Computed values

HSE06 on r2SCAN+rVV10 geometries predicts that a substrate-free ZrO2 film with a thickness of 4 cation layers, cut parallel to the (001) plane of the polar Pca21 crystal (polar axis along c, bare slab, optimized in-plane lattice constants, areas and face labels from the as-cut cell and its polarization) (remark: not checked against measurements; the film left that phase as it relaxed, and what it became depends on the search; the k-mesh can miss a band edge) has an IP of the P+ surface of 9.13 eV, an ionisation potential at the negatively polarised face of 9.13 eV, an electron affinity of the positive polar surface of 3.28 eV, an electron affinity of the negative polar surface of 3.28 eV and a calculated electronic band gap (counting any surface states) of 5.85 eV.
HSE06 on r2SCAN+rVV10 geometries predicts that a substrate-free HfO2 film with a thickness of 4 cation layers, cut parallel to the (001) plane of the polar Pca21 crystal (polar axis along c, 2 × (O → 2 F) per face per 26 Å² cell, face polarity as cut) (remark: not checked against measurements; the film left that phase as it relaxed, and what it became depends on the search; the k-mesh can miss a band edge) has an IP of the P+ surface of 8.57 eV, an ionisation potential at the negatively polarised face of 8.57 eV, an electron affinity of the positive polar surface of 2.49 eV, an electron affinity of the negative polar surface of 2.49 eV and a calculated electronic band gap (counting any surface states) of 6.08 eV.
r2SCAN+rVV10 gives a slab model of the monoclinic Hf0.5Zr0.5O2 (011) surface (P21/c, free-standing, 8 cation layers) (alternating Hf and Zr planes, 2 H2O adsorbed per 38 Å² cell on each surface) (remark: the same calculation in HSE06 missed its lab check; sensitive to the arrangement of H; the k-mesh can miss a band edge) an ionisation energy from the bulk band edge (face with the higher vacuum level) of 6.83 eV and an ionization energy from the bulk VBM at the surface with the lower vacuum level of 6.71 eV.